{"formula": "AlGaTl₂Te₄", "sg": "No. 121", "xc": "r2SCAN+rVV10", "mass density [g/cm^3]": 6.85, "signed distance to the hull of all other phases (positive above) [meV/atom]": 1, "E_coh per atom [eV/atom]": 3.18}
{"formula": "PtK₂Br₄", "sg": "No. 123", "xc": "HSE06 hybrid DFT", "computed Eg^dir [eV]": 2.79}
{"formula": "Tl2Cu2GeS4", "sg": "C2", "xc": "HSE06+D3", "atomic volume [Å3/atom]": 20.4}
{"formula": "AlTiPt₂", "sg": "No. 225", "xc": "DFT (PBE)", "net magnetic moment μ [Bohr magnetons per atom]": 0.00}